DFT (PBE) gives tetragonal ordered Sn0.25Si0.25Ge0.5 (P-4m2) a length of lattice vector a of 4.165 Å, a c-axis lattice parameter of 5.926 Å, a mass density of 4.717 g/cm^3, an average nearest-neighbor distance of 2.517 Å, a shortest Ge–X distance (X in the first shell) of 2.477 Å and a largest Ge–ligand distance in the first coordination shell of 2.640 Å.